[r2SCAN+rVV10] one Cr atom on free-standing monolayer InSe with one Se vacancy in the upper face, at the transition state for passing through: h above the central plane of the sheet = 1.76 Å, Bader partial charge of chromium = 0.69 e, Hirshfeld atomic spin moment, Cr = 3.89 μ_B, net spin moment = 4 μ_B, shortest Cr–Se distance d_min = 2.43 Å, shortest Cr–In distance d_min = 2.70 Å
[ωB97M-V//ωB97X-D3(BJ)] gas-phase dissociative ionization e⁻ + MoO2Cl(NEt2) → MoO2(NEt2) + Cl⁺ + 2 e⁻ (remark: not checked against measurements): E_th (thermochemical, 0 K) = 17.25 eV
[LAK on r2SCAN geometries] amorphous Ga-Zn-O with Ga:Zn = 5:1, O atom (bonded to 3 Ga and 1 Zn; 2.49 Å from the defect) at an O vacancy holding one H (charge -1; as H on metal; the missing O was bonded to 3 Ga; nearest metals Ga at 1.6 Å, Ga at 1.8 Å, Ga at 2.1 Å, Ga at 3.4 Å and Ga at 3.4 Å) (remark: such values missed their lab check; a learned potential made the glass; metals trap two of the electrons, and in HSE06 such forms are almost never as stable as charge +1): ¹⁷O quadrupole coupling constant (C_Q) = 3.18 MHz
[r2SCAN] InGaZnO4 [P2/m], V(In)–H(i) pair, Ga and Zn ordered in rows, charge -2, on the In site with 6 O at 2.15 to 2.21 Å: atoms-in-molecules (AIM) charge of one indium atom 3.3 Å from the defect's center = 1.94 e, atoms-in-molecules (AIM) charge of one indium atom 3.6 Å from the defect's center = 1.93 e, atoms-in-molecules (AIM) charge of one indium atom 3.7 Å from the defect's center = 1.93 e, atoms-in-molecules (AIM) charge of one oxygen atom 3.7 Å from the defect's center = -1.29 e
[RPBE-D3//r2SCAN+rVV10] BuNH2 adsorbed on amorphous SiO2 with 4.1 F per nm², coverage 0.69 per nm², intact (remark: not checked against measurements; distant slab atoms move, so it may depend on the cell's size; one small patch, and a learned potential made the glass; the surface is metastable, as it has a lower form): adsorbate binding energy E_b (more negative = stronger binding) = -0.70 eV
[r2SCAN on HSE06 geometries] 3C-SiC [F-43m], B(C) center, 3C polytype, charge 0, spin 1/2, about C1 symmetry, nucleus: Si with 3 C at 1.88 to 1.91 Å and 1 B at 1.93 Å, 1.93 Å from the atom with the most spin (remark: the isotropic part lacks core polarization): isotropic hyperfine constant a(²⁹Si) = 12.6 MHz, b(²⁹Si) (A∥ = a + 2b) = -2.79 MHz
[ωB97M-V//ωB97X-D3(BJ)] dissociative electron ionisation of an isolated RuI(CO)4 molecule into Ru(CO)4⁺, atomic iodine and 2 outgoing electrons (remark: not checked against measurements; far from the other functionals): E_th (thermochemical, 0 K) = 9.08 eV
[PBEsol] wurtzite Al0.75Sc0.25N with Si on 2.08% of the cation sites and C on 2.08% of the anion sites, stress-free, one quasi-random Al35Sc12SiCN47 cell, single domain (remark: the same calculation in r2SCAN+rVV10 missed its lab check): piezoelectric charge constant d33 = 19.1 pm/V, piezoelectric charge constant d31 = -6.9 pm/V, piezoelectric charge constant d15 = -2.8 pm/V, piezoelectric strain coefficient d33,f of a laterally clamped film, along c = 11.04 pm/V
[PBEsol ΔSCF on r2SCAN+rVV10 geometries] bare TiN(100), surface Ti atom (bonded to 5 N, and to N of the adsorbate; level with the adsorbate-free surface's top heavy atom; one of 2 alike) beside intact adsorbed Hf(NMe2)4, coverage 0.86 per nm² (remark: its lab check passed, but had no case like this; its calibration, in a metal, may not carry over): Fermi-referenced Ti 2p3/2 XPS binding energy calibrated to a single measured peak = 454.90 eV
[HSE06 on r2SCAN geometries] GaN [P63mc], hydrogen interstitial at the I_1 intrinsic stacking fault on the (0001) plane, charge +1 (remark: not checked against measurements): minimum segregation energy over sites in the planar fault, for the side of the polar fault on which the defect has the lower energy, negative if bound to the fault = 0.018 eV, dopant segregation energy at the most favorable site near the fault, taken from the side of the polar fault with the lower dopant energy, negative values meaning segregation is favored = -0.025 eV
[r2SCAN+rVV10] amorphous Hf2Si2O5N2, reaction Hf-N + NH3 → Hf-NH2 + H-N of one molecule with one Hf-N bond, at one 2.33 Å bond picked as typical, with the attacked Hf bonded to 6 O and 1 N, and the leaving N to 1 Si and 3 Hf at angles of 90°, 101° and 114° to the bond, in the product (remark: a learned potential made the glass; other bonds change too): distance of the departing nitrogen atom from the attacked hafnium atom = 3.57 Å, distance between the attacked Hf and the N of the molecule = 2.06 Å, internuclear distance r from the transferred H to the N of the attacking molecule = 3.70 Å, N···H distance (leaving atom to transferred atom) = 1.03 Å
[r2SCAN+rVV10 with PBEsol's Born charges and ε∞] Hf-substituted rutile TiO2 (1 Hf_Ti per 8-f.u. cell), (110) film at +2% biaxial strain, space group C2/m, the ideal rutile cell's axes a ≤ b, single domain at 0 K and fixed strain (remark: this method missed its lab check; functionals disagree on whether it's polar; for one orientation of the dopants; its symmetry isn't settled; undoped rutile TiO2 comes out much too soft): average static permittivity ⟨ε_s⟩ = 1680, static ε_r perpendicular to the film surface = 108, static dielectric constant ε_0 in the a direction = 354, static dielectric constant along b = 354, static permittivity parallel to the c axis = 4330
[RPBE] Σ33 (225)[1-10] STGB in FCC Ir (remark: not checked against measurements): work of separation of the interface = 4.04 J/m²
[ωB97M-V without VV10//ωB97X-D3(BJ)] gaseous InH(OH)2, name: hydridodihydroxoindium (remark: not checked against measurements): mean static electronic polarisability = 6.55 Å^3
[r2SCAN+rVV10] amorphous Al2O3 with 7.2×10¹⁴ OH/cm², full inhibitor layer of methoxytrimethylsilane (bound by SiMe3(OMe) + H* → SiC3H9* + CH4O), 1.11 nm² cell, 2.7 molecules per nm² (remark: one patch of a glass that a learned potential made; sensitive to the site; the slab has a lower form; this layer may not form): average Si-O bond length to the surface = 1.63 Å, mean Q_Bader of a molecule's largest adsorbed fragment = 0.83 e, Δμ per cell vs. the uninhibited surface (positive for positive end outward) = -0.16 e Å
[PBEsol + Boltzmann transport with a constant mean free path] LaAuBi2 [P4/nmm], r2SCAN structure (remark: the same calculation in r2SCAN missed its lab check; without dispersion, so weakly bound layers or chains may lie too far apart; may not be converged; so anisotropic that a polycrystal's value can lie far from the mean): normal Hall coefficient at 295 K (low field along a, negative for n-type conduction) = -0.974 ×10⁻¹⁰ m³/C, low-field ordinary R_H (295 K, H ∥ c) = -0.740 ×10⁻¹⁰ m³/C, 295 K ordinary Hall coeff. (low field, avg. over directions, − for electrons, + for holes) = -0.896 ×10⁻¹⁰ m³/C